Simulation summary

## strontium rhodium niobium oxide (Sr$_{4}$RhNbO$_{8}$) [Cmmm, No. 65]
r²SCAN results
rms displacement along one axis at 298 K (Sr): 0.085 Å
rms displacement along one axis at 298 K (Rh): 0.051 Å
rms displacement along one axis at 298 K (Nb): 0.056 Å
rms displacement along one axis at 298 K (O): 0.093 Å